Calculated properties

At the r2SCAN+rVV10 level, perovskite-phase KTaO3 (stress-free, space group Pm-3m) (remark: not checked against measurements) shows a shortest pseudocubic lattice constant of 3.982 Å, a middle pseudocubic lattice constant of 3.982 Å, a longest pseudocubic lattice constant of 3.982 Å, a V/Z of 63.14 Å³ and a maximum deviation of the atoms from their ideal crystallographic positions of 0.00 angstrom.